Simulation summary

FeNi5Ga2 (I4/mmm) / r²SCAN / E_form -0.20 eV per atom
Lu3NiGa2Ge3 (P-62m) / BEEF-vdW / calculated E_gap 0.00 eV
RhAgTe4 (P2/m), neutral Te monovacancy (VTe) (3-fold site), 24-atom simulation cell, with respect to the elemental phases / MS0 (remark: doubtful: it includes the strain energy of another functional's geometry) / formation energy 1.48 eV
Na4Lu4SeS7 (R3m) / r²SCAN / mean atomic volume 21.9 Å³ per atom
Hf2CSb (R-3m), (11-20) surface, 5.1 Å film / HSE06 (remark: doubtful: it includes the strain energy of another functional's geometry) / surface energy per unit area 1.92 J m-2
ScAl2In3N6 (P31m) / LDA (VWN) / calculated E_gap 1.34 eV
Sc5CuZn4(110) surface (P4/mmm), 9.3 Å thick layer / r²SCAN / calculated E_gap 0.00 eV
Rb2NaP (P63/mmc), neutral P monovacancy (VP), 32 atoms per supercell / r²SCAN / average outward breathing displacement of the defect's nearest neighbours 0.251 Å / maximum atomic displacement in the host lattice 0.251 Å
Ba2YSnO6 (Fm-3m) / r²SCAN / bulk modulus B_0 130 GPa
BaPt2P3 (P21/c) / r²SCAN (remark: doubtful: it includes the strain energy of another functional's geometry) / E_form -1.04 eV per atom
Ni2V2O7 (C2/c) / PBEsol (remark: not the ground state) / isotropic aggregate V_S 2.884 km/s / Debye temperature (elastic) 412.8 K
Po2Bi2Se (R-3m), neutral antisite Se on the Bi sublattice (SeBi), 35 atoms per supercell / LDA / calculated energy separation between the highest filled and lowest empty states 0.000 eV